Simulation summary

The (010) surface of Ta2WMoN4 (Cm) (6.1 Å film) was studied in BLYP, where its ionization energy equals 3.4 eV.
Within PBE+D3(BJ), a 2D form of In$_3$GaSe$_3$S (Pm, #6) (1 layer) is found to have an ionization energy of 6.0 eV.
Within r2SCAN+rVV10, a 2D form of GeSb$_2$SeTe$_3$ (R3m, #160) (1 layer) (remark: doubtful) is found to have an ionization energy of 5.4 eV.
Within rSCAN, the (010) face of Ga$_4$PAsSb$_2$ (Cm, #8) (8.3 Å film) is found to have an ionization energy of 5.1 eV.